We ran strained cells' stresses (r2SCAN) on lithium metavanadate (LiVO3) in R-3, No. 148 and found that its P-wave modulus (AMSET input) is 175 GPa.

We ran strained cells' stresses (r2SCAN) on Ba4PdO6 in R-3c, No. 167 and found that its P-wave modulus (AMSET input) is 137 GPa.

When LuAgSe2 in P212121, No. 19 is calculated with strained cells' stresses (r2SCAN), the P-wave modulus (AMSET input) is 94 GPa.

We ran strained cells' stresses (r2SCAN+rVV10) on Mg5SeS4 in I4/mmm and found that its P-wave modulus (AMSET input) is 153 GPa.